First-principles data

## amorphous SiO2 surface with 4.1 OH groups per nm², band of the Si-O stretch of O bonded to Hf and Si (mixed with the symmetric Hf-O stretch of O bonded to Hf and Si; motion of the slab's own bonds; the higher in wavenumber of 2 such; one mode per cell) at the reacting site after the step (O)2HfCl2* + H2O → (O)2HfCl(OH)* + HCl (earlier: HfCl4 binds at O-H and loses Cl as HCl, then the grafted group loses Cl as HCl to another O-H), cell area 1.5 nm²
HSE06-D3(BJ) results
remark: one small patch, and a learned potential made the glass; the product may have lower forms
average bond length for the stretching mode: 1.590 Å